Task: estimate the DD-RSH-CAM result for a scandium dopant on a hafnium site in orthorhombic ordered Hf0.5Zr0.5O2 (No. 65) (remark: less sure for a partly filled d or f shell; a lower state may be missing; this method missed its lab check).
Answer: (-1/0) defect level above the top of the valence band 1.42 eV and (-1/0) defect level below the bottom of the conduction band 5.03 eV

Task: estimate the r2SCAN+rVV10 result for a surface Cl atom (bonded to 3 Hf; 1.0 Å below the surface's top heavy atom; one of 3 alike) of chlorinated monoclinic HfO2(-111), with 2.3 terminal Cl and 6.9 bridging Cl per nm².
Answer: shortest Cl–Hf bond length 2.50 Å and max. Cl-Hf bond distance 2.73 Å